Calculated properties

Formula  Space group  System  Theory  Cleavage energy E_cl [J/m²]
Sb2Se2Te  R-3m  sheet, 2 layers  SevenNet-l3i5+D3(BJ) (machine-learned potential)  0.43
ReSSe  R3m  nanosheet, 3L  PBE+D3(BJ)  0.67
HfSTe  P3m1  nanosheet, 1L  PBE+D3(BJ)  0.43
BiSbTe3  P21/m  nanosheet, 2L  PBE+D3(BJ)  0.45